Calculated properties

Calculations on trigonal Hf<sub>3</sub>Se<sub>8</sub>Sn (P-3m1) with DFT (r2SCAN) (remark: doubtful: it includes the strain energy of another functional's geometry) yield an excess enthalpy over a mechanical mixture of P-3m1 SnSe<sub>2</sub> and P-3m1 HfSe<sub>2</sub> of 40.06 meV per atom.